Simulation summary

r²SCAN+rVV10 predicts that the etch step (*N)2(*NH)SiF + PF5(g) → (*N)2SiF2···*NH(PF4) (PF5 adding across the Si-N back bond (to *NH)) on NH2/NH-terminated β-Si3N4(0001) (6.0 NH2/nm², 6.0 NH/nm²) (1.50 nm² cell) (remark: not checked against measurements) has an energy change on adsorption of the intact reactant (negative if bound) of -0.52 eV.
r²SCAN+rVV10 predicts that the reaction AsH2C(CH3)3(g) → AsHC(CH3)3* + H* (dissociative adsorption) at the two atoms of one dimer (bare Ge and bare Ge) on otherwise hydrogen-terminated Si(001) 2x1 surface (2.36 nm² cell) (remark: not checked against measurements) has an energy of adsorption before reaction, with negative values for bound states of -1.24 eV and a reaction energy relative to the separated reactants of -2.15 eV.
HSE06-D3(BJ)//r²SCAN+rVV10 gives the reaction SiH4(g) + H* → SiH3* + H2(g) (exchange with a surface group; the molecule's H atom bonds to the surface group's H atom, and the rest of the molecule stays on the surface) at a surface Al atom on H-precovered AlN(0001) (H on three top atoms in four, 1.00 nm² cell) (remark: not checked against measurements) an energy of adsorption before reaction, with negative values for bound states of -1.00 eV, an energy of reaction between isolated reactants and isolated products of -0.56 eV, a reaction energy from separated reactants to adsorbed products, before desorption of -1.00 eV and a ΔE_des of the gaseous product of 0.44 eV.
RPBE//r²SCAN+rVV10 predicts that the reaction Mg(C5H5)2(g) + H* → MgC5H5* + C5H6(g) (exchange with a surface group; the molecule's C atom bonds to the surface group's H atom, and the rest of the molecule stays on the surface) at a surface N adatom on H-covered GaN(0001)-2×2 with N adatoms (1.05 nm² cell) (remark: not checked against measurements) has an energy of adsorption before reaction, with negative values for bound states of 0.65 eV, an energy of reaction between isolated reactants and isolated products of 0.81 eV, a reaction energy from separated reactants to adsorbed products, before desorption of 1.35 eV and a ΔE_des of the gaseous product of -0.54 eV.
ωB97M-V//r²SCAN+rVV10 predicts that the etch step (*O)2SiF2 + HF(g) → (*O)SiF3 + *OH (HF breaking the Si-O back bond; once the site has reacted with 1 HF) on amorphous SiO2 (4.1 OH/nm²) (at a site where one Si atom starts bonded to F at 1.57, F at 1.58, O at 1.59, O at 1.61 Å, 1.45 nm² cell) (remark: not checked against measurements; one patch of a glass that a learned potential made; one site of one small amorphous model; the surface is metastable, as it has a lower form) has an energy of adsorption before the reaction step (negative if bound) of -0.60 eV and a reaction energy from the separated reactants to the product of -0.62 eV.
rev-vdW-DF2//r²SCAN+rVV10 predicts that the etch step SF6(g) → 3 F (each on 1 Hf) + SF3 (near the surface, with no covalent bond to it), where the SF3 is held as a cation (SF6 breaking its S-F bond) on adsorbate-free m-HfO2(-111) (1.31 nm² cell) (remark: not checked against measurements) has an energy of adsorption before the reaction step (negative if bound) of -0.28 eV.
r²SCAN+rVV10 gives the reaction SiH2Cl2(g) → SiHCl2* + H* (dissociative adsorption) at the two atoms of one dimer (bare Ge and bare Ge) on bare Ge(001)-(2×1) surface, biaxial strain −1.5% (2.48 nm² cell) (remark: not checked against measurements) an energy of adsorption before reaction, with negative values for bound states of -0.43 eV and a reaction energy relative to the separated reactants of -1.67 eV.
RPBE//r²SCAN+rVV10 gives the etch step CH2F2(g) → CH2F (on 1 O) + F (on 1 Zr) (CH2F2 breaking its C-F bond) on ZrO2(-111) (monoclinic, clean surface) (1.33 nm² cell) (remark: not checked against measurements) an energy change on adsorption of the intact reactant (negative if bound) of 0.05 eV and a reaction energy from separated reactants to product of -1.28 eV.
RPBE//r²SCAN+rVV10 gives the reaction SiMe3Cl → SiMe3* + Cl* (dissociative adsorption) on bare p(2×2) reconstruction of Si(100), dimers buckled (1.18 nm² cell) (remark: not checked against measurements) an energy of adsorption before reaction, with negative values for bound states of 0.03 eV, a reaction energy relative to the separated reactants of -1.24 eV and an E(product, best site found) − E(separated reactants) of -1.34 eV.
ωB97M-V//r²SCAN+rVV10 predicts that the reaction O-In(acac)2* + H2O → O-In(OH)(acac)* + Hacac (co-reactant's ligand exchange; following O-H* + In(acac)3 → O-In(acac)2* + Hacac; the grafted In is bonded to two O of the surface) on amorphous InGaZnO4 with a surface OH concentration of 6.9 per nm² (1.16 nm² cell) (remark: not checked against measurements; one patch of a glass that a learned potential made) has an energy of adsorption before reaction, with negative values for bound states of -0.92 eV, an energy of reaction between isolated reactants and isolated products of 1.33 eV, a reaction energy ΔE, separated reactants → separated products, at the most favorable site found of 1.05 eV, a reaction energy from separated reactants to adsorbed products, before desorption of 0.06 eV and a ΔE_des of the gaseous product of 1.27 eV.
RPBE//r²SCAN+rVV10 gives the ligand transfer F* + BCl3 → Cl* + BFCl2, which hands Cl to a top Mg atom (originally bonded to 5 F) on MgF2 (110) (1.58 nm² cell) (remark: not checked against measurements) an energy of adsorption before the reaction step (negative if bound) of 0.25 eV.
r²SCAN+rVV10 predicts that the reaction O-InMe2* + H2O → O-InMe(OH)* + CH4 (co-reactant's ligand exchange; following O-H* + InMe3 → O-InMe2* + CH4; the grafted In is bonded to one O and one OH of the surface) on hydroxylated bixbyite In2O3(111) with 3.4×10¹⁴ cm⁻² bridging OH groups (1.78 nm² cell) (remark: not checked against measurements) has an energy of adsorption before reaction, with negative values for bound states of -1.12 eV, an energy of reaction between isolated reactants and isolated products of -0.98 eV, a reaction energy from separated reactants to adsorbed products, before desorption of -1.17 eV and a ΔE_des of the gaseous product of 0.19 eV.
rev-vdW-DF2//r²SCAN+rVV10 gives the reaction SiMe3(NMe2) → SiMe3* + NMe2* (dissociative adsorption) on clean (111) surface of Rh (0.99 nm² cell) (remark: not checked against measurements; its electronic state is in doubt; r2SCAN+rVV10's magnetism here may be an artefact) an energy of adsorption before reaction, with negative values for bound states of -1.17 eV and a reaction energy relative to the separated reactants of -1.50 eV.
HSE06-D3(BJ)//r²SCAN+rVV10 gives the ligand transfer Cl* + HI → I* + HCl, which hands I to a top Ni atom (originally bonded to 5 Cl) on NiCl2 (10-14) (1.44 nm² cell) (remark: not checked against measurements) an energy of adsorption before the reaction step (negative if bound) of -0.44 eV, an E_rxn, isolated reactants to isolated products of -0.21 eV, a reaction energy from the separated reactants to the adsorbed products, before desorption of -0.47 eV and an energy change on desorption of the gaseous product of 0.27 eV.
RPBE//r²SCAN+rVV10 gives the reaction SiCl3CH3(g) → SiCl2CH3* + Cl* (dissociative adsorption; SiCl2CH3 goes to the C atom and Cl to the Si atom) at an atom of a step's edge and the lower terrace's nearest (bare C and bare Si) on otherwise H-terminated 4H-SiC(0001) with bilayer steps (2.62 nm² cell) (remark: not checked against measurements) an energy of adsorption before reaction, with negative values for bound states of 0.53 eV and a reaction energy relative to the separated reactants of -0.78 eV.
r²SCAN+rVV10 predicts that the ligand transfer F* + SiCl2(CH3)2 → Cl* + SiFCl(CH3)2, which hands Cl to a top Y atom (originally bonded to 3 O and 3 F) on F-terminated bixbyite Y2O3(111) (3.1 F nm⁻²) (1.94 nm² cell) (remark: not checked against measurements) has an energy of adsorption before the reaction step (negative if bound) of -0.77 eV, an E_rxn, isolated reactants to isolated products of -0.48 eV, a reaction energy from the separated reactants to the adsorbed products, before desorption of -1.37 eV and an energy change on desorption of the gaseous product of 0.89 eV.